reaction chain-C6* → 2 CCC* on Ni/Si-terminated NiSi(111), chain-C6: a chain of bare carbon atoms | r2SCAN+rVV10//rev-vdW-DF2 (remark: not checked against measurements; the surface itself rearranges) | reaction energy (each species adsorbed separately) -0.77 eV
amorphous Si3N4 with 4.3 NH2 and 4.3 NH per nm², reaction [C2H3O2]* + Mo(NtBu)2(NMe2)2 → NMe2* + [C2H3O2]Mo(NtBu)2(NMe2) (Mo(NtBu)2(NMe2)2 = bis(tert-butylimido)bis(dimethylamido)molybdenum) at a full inhibitor layer of acetic acid (bound by AcOH + NH2* → C2H3O2* + NH3; 4.3 per nm²), 1.16 nm² cell, gas at 10 Pa | transition-state theory on rev-vdW-DF2//r2SCAN+rVV10 (remark: not checked against measurements; an unconfirmed saddle; crowded by its periodic images; its edge-sharing tetrahedra may be unusually reactive; one patch of a glass that a learned potential made; other bonds change too; the slab has a lower form; with estimated vibrations) | log10 of the net rate per site in s⁻¹, ignoring competing reactions (150 °C) -24.6 | log10 of the net rate per site in s⁻¹, ignoring competing reactions (250 °C) -20.9 | log10 of the net rate per site in s⁻¹, ignoring competing reactions (350 °C) -18.4
Cu-substituted RhAl(110) (one Al replaced in the terminating Al/Rh plane) | r2SCAN+rVV10 on rescaled rev-vdW-DF2 geometries (remark: the same calculation in rev-vdW-DF2 missed its lab check on pure metals) | substitution energy (Cu taken from solid Cu, Al returned to solid Al) 2.06 eV | segregation energy (from the like site 4.3 Å deep, negative if this site is favored) 0.09 eV
ZnInGaO4 (#160), lanthanum on the gallium site, ordered model, neutral, averaged over directions | HSE06 (partly with r2SCAN force constants) + T-matrix and Boltzmann transport (remark: the same calculation in r2SCAN missed its lab check; the real, disordered material conducts heat much less well) | threshold defect concentration (lowering the lattice thermal conductivity at 300 K by 10%) 2.1e+19 cm⁻³ | threshold defect concentration (lowering the lattice thermal conductivity at 300 K by 50%) 6.5e+20 cm⁻³